Computed values

amorphous InGaZnO4 (cooled at 3 K/ps), O atom (bonded to 1 In, 1 Ga and 1 Zn; 2.66 Å from the defect) at interstitial H (charge -1; as a hydroxyl; nearest metals Zn at 2.4 Å, Ga at 2.5 Å, In at 2.6 Å, In at 2.7 Å and Zn at 3.0 Å) by r2SCAN meta-GGA (remark: such values missed their lab check; a learned potential made the glass; it may ionize in a larger cell; metals trap two of the electrons, and in HSE06 such forms are almost never as stable as charge +1; includes a lasting rearrangement of the glass) -> ¹⁷O quadrupolar coupling constant C_Q 2.36 MHz, asymmetry parameter of the nuclear quadrupole interaction 0.62